Computed values

SrVO2(SeO3)F (space group Pbca), Li on Sr's site by HSE06 -> (-/+) transition level above the valence band 1.30 eV, (-/+) transition level below the conduction band 3.19 eV
PtIn6Ge2O9 (space group Fm-3m, No. 225), Cr_{Pt} defect by HSE06 -> (0/+) donor level above the valence band 0.82 eV, (0/+) donor level below the conduction band 1.73 eV, (-/0) acceptor level above the valence band 1.01 eV, (-/0) acceptor level below the conduction band 1.54 eV
CaAl2Si2-type BaCd2As2 (space group P-3m1, No. 164), K_{Ba} defect by r2SCAN+rVV10 with HSE06 band edges -> (-/0) acceptor level above the valence band 0.01 eV, (-/0) acceptor level below the conduction band 0.97 eV
In3AsSe3 (space group Cm, No. 8), P_{Se} defect, site at 0.68 0 0.53, multiplicity 2, Wyckoff letter a by HSE06 (remark: further charges may be stable) -> (0/+) donor level above the valence band 0.33 eV, (0/+) donor level below the conduction band 0.57 eV, (-/0) acceptor level above the valence band 0.35 eV, (-/0) acceptor level below the conduction band 0.55 eV
Hf2TeS6 (space group C2/m, No. 12), Cl_{S} defect, on the 4i (0.49, 0, 0.74) site by r2SCAN+rVV10 with HSE06 band edges -> (-/+) transition level above the valence band 1.35 eV, (-/+) transition level below the conduction band 0.40 eV
Li2W2O7 (lithium ditungstate) (space group P-1, No. 2), Cl_{O} defect, on the 2i (0.08, 0.71, 0.87) site by r2SCAN with HSE06 band edges -> (0/+) donor level above the valence band 3.60 eV, (0/+) donor level below the conduction band 1.51 eV
Sr3P14 (space group P21/c, No. 14), O_{P} defect, atomic position 4e: 0.25, 0.0, 0.68 by DD-RSH-CAM -> (0/+) donor level above the valence band 1.85 eV, (0/+) donor level below the conduction band 0.90 eV, (-/0) acceptor level above the valence band 1.85 eV, (-/0) acceptor level below the conduction band 0.90 eV, (2-/-) double acceptor level above the valence band 2.03 eV, (2-/-) double acceptor level below the conduction band 0.72 eV
guanajuatite (bismuth triselenide), vanadium-for-Bi substitution, Wyckoff position 4c at (0.34, 0.25, 0.96) by r2SCAN+rVV10 with HSE06 band edges -> (+/2+) double donor level above the valence band 0.38 eV, (+/2+) double donor level below the conduction band 1.15 eV, (0/+) donor level above the valence band 0.60 eV, (0/+) donor level below the conduction band 0.93 eV, (-/0) acceptor level above the valence band 0.97 eV, (-/0) acceptor level below the conduction band 0.56 eV
ordered Hg0.25Cd0.75Cl2 (space group R-3m, No. 166), Cl_{i} defect by HSE06 -> (0/+) donor level above the valence band 1.89 eV, (0/+) donor level below the conduction band 1.89 eV, (-/0) acceptor level above the valence band 2.03 eV, (-/0) acceptor level below the conduction band 1.75 eV
zinc blende ZnTe, H_{i}–Vac_{Te} pair by HSE06 (remark: the host may rearrange around v_Te–H_i(-1); v_Te–H_i can rearrange into a lower defect) -> (-/+) transition level above the valence band 1.44 eV, (-/+) transition level below the conduction band 0.79 eV
2H-molybdenum(IV) sulfide (space group P63/mmc, No. 194), Vac_{S}–P_{S} pair by HSE06 -> (-/0) acceptor level above the valence band 0.12 eV, (-/0) acceptor level below the conduction band 1.31 eV
tetragonal bismuthyl chloride, Vac_{Cl} defect by HSE06 (remark: further charges may be stable) -> (-/+) transition level above the valence band 3.39 eV, (-/+) transition level below the conduction band 0.19 eV